Within r²SCAN+rVV10, the ligand transfer F* + Zn(CH3)2 → CH3* + ZnF(CH3), which hands CH3 to a top Al atom (originally bonded to 3 O and 3 F) on fluorinated α-Al2O3(0001), with 15.3 F per nm² (1.37 nm² cell) is found to have a q_Bader(Al, reacting atom) at the TS of 2.58 e, a q_Bader(F, reacting atom) at the TS of -0.89 e, a q_Bader(Zn, reacting atom) at the TS of 1.01 e and a q_Bader(C, reacting atom) at the TS of -0.82 e.
Within optB88-vdW//rev-vdW-DF2, the reaction Ti(N(CH3)2)Cl2* → TiCl2* + N(CH3)2* on Si/Ti-terminated C54-TiSi2(131) (axes a < b < c) (remark: this method puts whole depositions too far uphill) is found to have a reaction energy E_rxn, non-interacting separate adsorbates of 0.21 eV.
Within DFT (r2SCAN), a Ga atom (bonded to 4 O; to 5 O without the defect; 2.09 Å from the defect) at an O vacancy (charge +2; the missing O was bonded to 3 In and 1 Ga; nearest metals Ga at 2.1 Å, In at 2.4 Å, In at 2.4 Å, In at 2.6 Å and In at 3.1 Å) in InGaZnO4 in a low-density amorphous state at 5.53 g/cm³ (remark: not checked against measurements; a learned potential made the glass; without the cell's charged background, about 0.2 eV higher per unit of positive charge; with the core hole its sign may differ) is found to have an initial-state ΔBE(Ga 1s) vs. the Ga mean in the defect-free film of 0.18 eV and an initial-state Ga 1s core-level binding energy shift relative to the same atom in the defect-free structure of 0.54 eV.
Within B3LYP-D4/C-PCM, the fourth transition state in the aqueous cleavage of the Si-O bond of Si(OSiH3)(OH)2-OSiH3 (a cluster model of SiO2) by NH3 (3 further explicit waters, etchant at 1 mol/L, associative path; at this point: Si-O breaks) is found to have a d(Si–O) for the bond to the leaving group of 2.196 Å and an imag. freq. (abs. value) of 75 cm⁻¹.
the aqueous conversion of [MoO2(HPO4)(OH)(H2O)2]⁻ (distorted octahedral, singlet, ligand bound by 1 phosphoryl O, protonated at phosphoryl O) to [MoO2(HPO4)(OH)]⁻ (trigonal bipyramidal, singlet, ligand bound by 2 phosphoryl O, protonated at phosphoryl O) (balanced by liquid water; ligand, in any protonation state: phosphate) was studied in ωB97M-V/SMD//B3LYP-D4 with no outer waters (remark: not checked against measurements), where its standard Gibbs free energy change at 25 °C equals -15.4 kJ/mol.
Within PBEsol on HSE06 geometries, the vacancy–vacancy complex (Va_C–Va_C) in 4H-silicon carbide (4H polytype, charge +1, spin 1/2, on the hexagonal site of C and the quasi-cubic site of C, about Cs symmetry, nucleus: Si with 4 C at 1.88 to 1.92 Å, 3.09 Å from the atom with the most spin, mean of 2 alike) is found to have a Voronoi atomic spin population ρ of 0.006 electrons.
Within BEEF-vdW on rescaled rev-vdW-DF2 geometries, a layer of atomic F on the Al-terminated θ-CuAl2(001) surface (F coverage of 9.6 atoms/nm²) (remark: the same calculation in rev-vdW-DF2 missed its lab check on pure metals; the layer reconstructs the surface, and other reconstructions may be lower) is found to have a mean adsorption energy per F atom (F taken from gaseous HF minus ½ H2, negative if exothermic) of -1.88 eV.
The reaction Cl* + H* → HCl(g) (recombinative desorption) at neighbouring atoms of two dimers in one row (Ge-Cl and Ge-H) on otherwise clean Si0.5Ge0.5(001)-2×1, strained to the lattice of Si (−2.0%) (2.36 nm² cell) was studied in HSE06-D3(BJ)//r²SCAN+rVV10 (remark: r2SCAN+rVV10 missed its lab check on barriers; one random arrangement of the alloy; the saddle may be that of another motion), where its activation energy equals 1.32 eV, its reverse barrier height with respect to the products in their adsorbed state equals 0.12 eV and its maximum uphill energy along the full pathway through desorption, from any state to any later one equals 1.67 eV.
Within r²SCAN+rVV10, single Cr atom on suspended single-layer 1H-MoS2 with one V_S in the top face (at the first-order saddle point of the penetration path) is found to have a deformation energy of the sheet of 4.50 eV.
Within r²SCAN+rVV10, the etch step *NbF3 + *F → NbF4(g) (the Nb is an adatom, and takes F from the terrace) on F-covered Nb(110) (3.3 F atoms per nm² on the terrace) (1.23 nm² supercell) (remark: not checked against measurements; a higher saddle may lie on the way; the initial surface has a lower form; the open-shell product is less sure) is found to have an effective activation energy Ea,eff (largest uphill climb from any state to a later one, desorption included) of 3.74 eV.
An I atom (bonded to Hf of the surface; accepting an H bond from O) of reacted HfI4 (split into HfI3 (on Hf and O) and I (on Hf)) on hydroxylated (-111) face of monoclinic-phase HfO2 bearing 2.3 terminal and 2.3 bridging OH groups per square nanometer (0.76 nm⁻² coverage) was studied in r²SCAN+rVV10 (remark: other products may be lower), where its bond length between adsorbate I and surface Hf equals 2.95 Å, its H···A distance as acceptor A in O–H···A equals 2.29 Å and its height h above the top non-H atom of the adsorbate-free slab equals 1.4 Å.
Within rev-vdW-DF2//r²SCAN+rVV10, the reaction AlCl* + F* + HCl(g) → AlCl2* + HF(g) at a top Al atom (originally bonded to 3 N and 3 F) on AlN(0001), with three F for every four top Al atoms (1.33 nm² cell) (remark: not checked against measurements; the polar slab has an unscreened field) is found to have a reaction energy ΔE for taking up the ligand of -0.03 eV.
Within r²SCAN on HSE06 geometries, an iron-on-zinc substitution (Fe_Zn) in wurtzite zinc oxide (space group P63mc) (charge +1, spin 5/2, about C3v symmetry, nucleus: O with 4 Zn at 1.96 to 2.00 Å, 3.21 Å from the atom with the most spin) (remark: in a test radical the isotropic part was over 25% off the all-electron value) is found to have a ¹⁷O isotropic hyperfine coupling constant of 0.46 MHz and an anisotropic ¹⁷O hyperfine coupling constant b (A∥ = a + 2b) of -0.24 MHz.
an isolated system of one neutral carbon atom and one neutral sodium atom (lowest state found, impact parameter b = 0, vs. Ecm) was studied in scalar-relativistic ωB97M-V (remark: not checked against measurements), where its classical turning point at 1000 eV equals 0.2581 Å and its classical turning point at 3000 eV equals 0.1402 Å.
Within ωB97M-V/SMD//B3LYP-D4 with no outer waters, the aqueous conversion of [VOF3(H2O)2] (distorted octahedral, singlet) to [VOF3(H2O)] (square pyramidal, singlet) (atom balance closed with H2O(liq)) (remark: not checked against measurements) is found to have a standard Gibbs free energy change at 25 °C of 1.8 kJ/mol.
Within DFT (PBEsol), wurtzite Al0.83Sc0.17N with Y on 16.7% of the cation sites (stress-free, one quasi-random Al32Sc8Y8N48 cell, uniform polarization reversal through the layered hexagonal structure) is found to have a spontaneous polarisation along c, taken as half the switched charge of 106.1 μC cm⁻².